At the BEEF-vdW level, a neutral Se-on-S antisite defect (next to 3 Ga) in In2Ga2SSe3 (Pm) (32-atom cell, from the pure elements) (remark: doubtful: it includes the strain energy of another functional's geometry) shows an energy of formation of 0.2 eV. At the LDA level, a neutral vacant In site (11-fold site) in MgNiIn5 (P4/mmm) (28-atom cell, from the pure elements) (remark: doubtful: it includes the strain energy of another functional's geometry) shows an energy of formation of 0.6 eV. According to PBEsol+D3, a neutral vacant Al site (site 1 of 2) in Ga4Al2PAs5 (Pm) (24-atom cell, from the pure elements) (remark: doubtful) has an energy of formation of 3.6 eV. At the PET-MAD-S 1.6 (machine-learned potential) level, a neutral Ba vacancy in BaPt4In (F-43m) (24-atom cell, from the pure elements) shows an energy of formation of 0.8 eV. According to AM05, a neutral vacant Sn site in Ni2SnSb (P-6m2) (32-atom cell, from the pure elements) (remark: doubtful: it includes the strain energy of another functional's geometry) has an energy of formation of 3.0 eV. According to MACE-MPA-0+D3(BJ) (machine-learned potential), a neutral vacant Se site (site 7 of 9) in Sn2Pt3SSe9 (P3m1) (45-atom cell, from the pure elements) has an energy of formation of 1.4 eV. At the LDA level, a neutral vacant Pt site (next to 4 Se and 2 Te) in Pt5S2Se6Te2 (Cm) (30-atom cell, from the pure elements) (remark: doubtful: it includes the strain energy of another functional's geometry) shows an energy of formation of 2.4 eV. According to PBEsol, a neutral Fe-on-Pd antisite defect (site 3 of 3) in FePd3 (I4/mmm) (32-atom cell, Pd-rich) has an energy of formation of 0.6 eV.